Task: estimate the DFT (r2SCAN) result for an O atom (bonded to 2 In and 2 Zn; 3.11 Å from the defect) at an O vacancy holding one H (charge +1; as H on metal; the missing O was bonded to 3 In and 1 Zn; nearest metals In at 2.1 Å, In at 2.3 Å, In at 2.4 Å, Zn at 2.4 Å and Zn at 3.0 Å) in a-InGaZnO₄ (remark: such values missed their lab check; a learned potential made the glass).
Answer: ¹⁷O quadrupolar coupling constant C_Q 4.03 MHz and quadrupolar asymmetry 0.70